compound; symmetry; method; remark; mixing energy relative to SrSe3 and SrS3 in the Pc structure [meV per atom]
Sr2Se3S3; No. 1; LDA; doubtful: it includes the strain energy of another functional's geometry; 4.085